silicon nitride wet-etch step in which H2O cleaves the Si-N bond of the model cluster SiF3-N(SiH3)2 in aqueous solution, 2 additional explicit water molecules, pure water, associative mechanism by DLPNO-CCSD(T)/CBS//B3LYP-D4 plus ωB97M-V/SMD solvation (remark: this method missed its lab check; ωB97M-V's Si-N barriers are far below those from measured etch rates) → Gibbs free energy of activation ΔG‡ at 25 °C for the greatest climb from the reactants or any previously reached minimum 55.3 kJ mol⁻¹, common logarithm of the transition-state theory (TST) rate per bond per second in pure water at 25 °C 3.1
aqueous cleavage of the Si-Si bond of SiH(NH2)2-SiH3 (a cluster model of silicon-rich nitride) by F⁻, extra explicit waters: 3, etchant: 1 M, mechanism: associative by ωB97M-V/SMD//B3LYP-D4 (remark: this method missed its lab check) → Gibbs free energy of activation ΔG‡ at 25 °C for the greatest climb from the reactants or any previously reached minimum 56.8 kJ mol⁻¹, log10 of the reaction rate per bond in 1/s from the Eyring equation at 25 °C with 1 M etchant 2.8, log k2 (Eyring, per bond, k2 in M⁻¹ s⁻¹, 25 °C, infinite dilution) 2.8